Computed values

V_N–F pair near the SiO2/GaN heterointerface on the polar faces, 3.9 Å into the GaN from its (0001) gallium-face interface with SiO2 (interface 1)
functional: HISS
remark: one site in one model; a metastable level in HSE06; the same calculation in HSE06 missed its lab check
thermodynamic charge transition level ε(+2/+1) referenced to the GaN valence band maximum: 3.22 eV
thermodynamic charge transition level ε(+1/0) referenced to the GaN valence band maximum: 2.72 eV